## Ca5SnSe6 (C2/m, no. 12)
r²SCAN+rVV10 results
first-neighbor distance r(Ca–Se): 2.93 angstrom
first-neighbor distance r(Sn–Se): 3.00 angstrom

## Ba4NTe (C2/c, no. 15)
r²SCAN+rVV10 results
first-neighbor distance r(Ba–N): 2.48 angstrom
first-neighbor distance r(Ba–Te): 3.55 angstrom

## BaCu3Se3 (Pm-3n, no. 223)
r2SCAN results
first-neighbor distance r(Cu–Se): 2.40 angstrom
first-neighbor distance r(Ba–Cu): 3.79 angstrom

## CrVSe4 (P-6m2, no. 187)
r²SCAN+rVV10 results
first-neighbor distance r(Cr–Se): 2.47 angstrom
first-neighbor distance r(V–Se): 2.49 angstrom

## Sc4CuIn3 (P4/mmm, no. 123)
r2SCAN results
first-neighbor distance r(Sc–Cu): 2.79 angstrom
first-neighbor distance r(Sc–In): 3.11 angstrom

## TlBiW2O8 (C2/c, no. 15)
r2SCAN results
first-neighbor distance r(W–O): 1.79 angstrom
first-neighbor distance r(Bi–O): 2.32 angstrom
first-neighbor distance r(Tl–O): 2.85 angstrom

## CaCo2GeSi (I4mm, no. 107)
r2SCAN results
first-neighbor distance r(Co–Si): 2.24 angstrom
first-neighbor distance r(Co–Ge): 2.32 angstrom
first-neighbor distance r(Ca–Ge): 3.05 angstrom

## LaCe2YS4 (P2/m, no. 10)
r2SCAN results
first-neighbor distance r(Y–S): 2.81 angstrom
first-neighbor distance r(Ce–S): 2.86 angstrom
first-neighbor distance r(La–S): 2.90 angstrom

## Tl5RhO4 (C2/m, no. 12)
r²SCAN+rVV10 results
first-neighbor distance r(Rh–O): 2.05 angstrom
first-neighbor distance r(Tl–O): 2.42 angstrom

## Ni2Ru3Ir6 (P-1, no. 2)
r2SCAN results
first-neighbor distance r(Ni–Ir): 2.61 angstrom
first-neighbor distance r(Ru–Ir): 2.63 angstrom
first-neighbor distance r(Ni–Ru): 2.65 angstrom

## Cs2Rb3SrBr6 (C2/m, no. 12)
r²SCAN+rVV10 results
first-neighbor distance r(Sr–Br): 3.11 angstrom
first-neighbor distance r(Rb–Br): 3.46 angstrom
first-neighbor distance r(Cs–Br): 3.61 angstrom

## H3O2 (C2/c)
r²SCAN+rVV10 results
first-neighbor distance r(H–O): 0.98 angstrom

## BaBiBr (P2_1/m, no. 11)
r²SCAN+rVV10 results
dNN(Bi–Bi): 3.08 angstrom
first-neighbor distance r(Ba–Br): 3.36 angstrom

## HoAcO3 (Pnma, no. 62)
r2SCAN results
first-neighbor distance r(Ho–O): 2.24 angstrom
first-neighbor distance r(Ac–O): 2.48 angstrom

## Co2Te5 (C2/c, no. 15)
r2SCAN results
first-neighbor distance r(Co–Te): 2.55 angstrom

## Ni5HfO4(BO3)2 (Pnma, no. 62)
r²SCAN+U results
first-neighbor distance r(B–O): 1.37 angstrom
first-neighbor distance r(Ni–O): 1.96 angstrom
first-neighbor distance r(Hf–O): 2.02 angstrom

## K3YU2O9 (P-3m1, no. 164)
r2SCAN results
first-neighbor distance r(U–O): 2.03 angstrom
first-neighbor distance r(Y–O): 2.25 angstrom
first-neighbor distance r(K–O): 3.01 angstrom

## Ra3IrO6 (C2/m)
r2SCAN results
first-neighbor distance r(Ir–O): 1.94 angstrom
first-neighbor distance r(Ra–O): 2.63 angstrom

## V4P2N (Pbam, no. 55)
r2SCAN results
first-neighbor distance r(V–N): 1.96 angstrom
first-neighbor distance r(V–P): 2.37 angstrom

## RaCaMgP2 (Cmc2_1, no. 36)
r²SCAN+rVV10 results
first-neighbor distance r(Mg–P): 2.57 angstrom
first-neighbor distance r(Ca–P): 2.89 angstrom
first-neighbor distance r(Ra–P): 3.37 angstrom

## Ca3NBr3 (P21/m)
r²SCAN+rVV10 results
first-neighbor distance r(Ca–N): 2.44 angstrom
first-neighbor distance r(Ca–Br): 2.83 angstrom

## SrPt6P2 (Pa-3, no. 205)
r2SCAN results
first-neighbor distance r(Pt–P): 2.34 angstrom
first-neighbor distance r(Sr–Pt): 3.27 angstrom

## CsCuFe2Br8 (C2/m, no. 12)
r²SCAN+U+rVV10 results
first-neighbor distance r(Fe–Br): 2.36 angstrom
first-neighbor distance r(Cu–Br): 2.52 angstrom
first-neighbor distance r(Cs–Br): 3.61 angstrom

## HgZn2NpO6 (P-1)
r2SCAN results
first-neighbor distance r(Zn–O): 1.89 angstrom
first-neighbor distance r(Np–O): 1.94 angstrom
first-neighbor distance r(Hg–O): 2.00 angstrom

## Ce2US5 (Pnma, no. 62)
r2SCAN results
first-neighbor distance r(U–S): 2.68 angstrom
first-neighbor distance r(Ce–S): 2.93 angstrom

## Pd2Ag4Au3 (C2/m)
r2SCAN results
first-neighbor distance r(Pd–Au): 2.81 angstrom
first-neighbor distance r(Pd–Ag): 2.83 angstrom
first-neighbor distance r(Ag–Au): 2.85 angstrom

## Ca2Ga2Al5 (P4/mmm, no. 123)
r2SCAN results
dNN(Ga–Ga): 2.45 angstrom
first-neighbor distance r(Ga–Al): 2.63 angstrom
first-neighbor distance r(Ca–Al): 2.95 angstrom
first-neighbor distance r(Ca–Ga): 3.19 angstrom

## Na2SrPuS4 (P2/m, no. 10)
r2SCAN results
first-neighbor distance r(Pu–S): 2.67 angstrom
first-neighbor distance r(Na–S): 2.86 angstrom
first-neighbor distance r(Sr–S): 2.93 angstrom

## LaZrGe (P4/nmm, no. 129)
r2SCAN results
first-neighbor distance r(Zr–Ge): 2.91 angstrom
first-neighbor distance r(La–Ge): 3.21 angstrom

## Cs2NaAlBi2 (Ibam, no. 72)
r²SCAN+rVV10 results
first-neighbor distance r(Al–Bi): 2.84 angstrom
first-neighbor distance r(Na–Bi): 3.23 angstrom
first-neighbor distance r(Cs–Bi): 3.81 angstrom

## Ra2La2Mn4O11 (Cmmm, no. 65)
r²SCAN+U results
first-neighbor distance r(Mn–O): 1.90 angstrom
first-neighbor distance r(La–O): 2.56 angstrom
first-neighbor distance r(Ra–O): 2.85 angstrom

## Hf3Zr2Sb2 (C2/m, no. 12)
r2SCAN results
first-neighbor distance r(Hf–Sb): 2.87 angstrom
first-neighbor distance r(Zr–Sb): 3.02 angstrom